When a Si atom (in Cl2Si; bonded to 2 Cl, and to Ru of the surface) of reacted SiCl4 (split into Cl2Si (on Ru) and 2 × Cl (on Al and Ru)) on bare RuAl(110) surface (adsorbed at a surface density of 1.00 × 10¹⁴ per cm²) is calculated with r²SCAN+rVV10 (remark: other products may be lower), the min. Si-Cl bond distance is 2.05 angstrom, the length of the longest silicon–chlorine bond is 2.15 angstrom, the adsorbate–surface Si–Ru bond length is 2.18 angstrom and the height z (z = 0 at the top heavy atom of the adsorbate-free surface) is 2.1 angstrom.
We ran harmonic transition-state theory on r²SCAN+rVV10//rev-vdW-DF2 on the reaction C2H2* → 2 CH* on Si-terminated tetragonal MoSi2(112) precovered with 7.3 Si per nm² (1.24 nm² surface supercell) (remark: the same calculation in rev-vdW-DF2 missed its lab check on clean surfaces' barriers; the surface itself rearranges; the layer rearranges into a lower form than its reference; the barrier may be too high, as the path starts above the reactants' lowest state; counts from the reactant's rearranged layer; the top may be too high, as its layer is in a higher form than the reactant's; the search may have missed a lower arrangement of the layer) and found that its 200 °C forward rate constant, log10(k/s⁻¹) is -7.8, its 300 °C forward rate constant, log10(k/s⁻¹) is -4.2 and its 400 °C forward rate constant, log10(k/s⁻¹) is -1.6.